With PBEsol ΔSCF on r2SCAN+rVV10 geometries, we obtain for a surface Pt atom (bonded to 9 Pt, and to C of the adsorbate; 0.1 Å above the adsorbate-free surface's top heavy atom; one of 3 alike) beside the adsorbed product of the step Pt(MeCp)Me3 → C9H15Pt* + H* (Pt(MeCp)Me3 dissociates at a C-H bond of the ring's methyl) on bare Pt(111) slab (at a coverage of 0.94/nm²) (remark: its lab check passed, but had no case like this; the program warned about the relaxation's electronic state; the product may have lower forms) a core-level Pt 4f7/2 binding energy (from the Fermi level, calibrated to one measured line) of 71.04 eV and a core-level Pt 4f7/2 binding-energy shift (relative to the substrate's own line) of -0.02 eV.